Calculated properties

- Sc3Ir2In3, (10-10)-oriented slab, slab thickness of about 13 Å, indexed in the ordered cell, Sc atoms nearest the surface replaced with Hf: PBEsol workfunction 3.98 eV
- ZrGe2Si3N8 (Cc), neutral Ge interstitial, 28-atom cell: r²SCAN theoretical max. energy gap near E_F 2.120 eV, theoretical HOMO-LUMO energy gap ΔE_HL 0.755 eV
- PtS (platinum(II) sulfide) (P4_2/m, no. 84), Ta substituting for Pt (site 1 of 3), substituted fraction x = 1/16: r²SCAN+SOC (remark: doubtful: it includes the strain energy of another functional's geometry) substitutional energy 0.97 eV
- Sr2SnI6 (R-3m, no. 166), Bi substituting for Sn, substituted fraction x = 1/4: r²SCAN+D3(BJ) lattice constant a 4.722 Å, unit cell dimension c 62.34 Å, mean distance between the dopant and its 6 nearest neighbours 3.216 Å, relative change in volume per atom 0.715 %
- AlP3(0001) (R-3m, no. 166), 9.1 Å thick film: HSE12 theoretical bandgap 1.26 eV
- FeCo3Al2 (P4/mmm): PBEsol lattice constant a 2.824 Å, unit cell dimension c 8.446 Å
- Li4Be2SnGe (P-4m2, no. 115): TM V/N 13.0 A^3/atom
- ScPbIO6 (P312, no. 149): PBEsol directional harmonic mean hole mass ⟨1/m_h*⟩⁻¹ 0.636 m0, polycrystalline shear modulus in the Voigt-Reuss-Hill approximation 37.28 GPa, Young's modulus (Voigt–Reuss–Hill average) 98.61 GPa, C11 188.0 GPa, C12 107.0 GPa